| Formula | Symmetry | System | Theory | Remark | N(E) within ~0.4 eV of EF [states/eV per atom] |
|---|---|---|---|---|---|
| Y-Rh-Cu compound Y2Rh3Cu | R-3m | neutral Y monovacancy (V_Y), supercell of 24 atoms | HSE12 | doubtful: the average over energy may be far from the value at the Fermi level itself, and can even change the other way | 0.442 |
| HfZr2O | Pnna | neutral Hf vacancy, 32-atom cell | hybrid DFT (HSE06) | - | 0.413 |
| Sc4Ru3Pd | P4/mmm | neutral Ru vacancy (site 1 of 3), 32-atom cell | r2SCAN+SOC | - | 0.548 |
| π-Al9FeMg3Si5 | - | Cu-for-Al substitution (Cu_Al) (3-fold site), substituted fraction x = 1/18 | vdW-DF3-opt1 | - | 0.235 |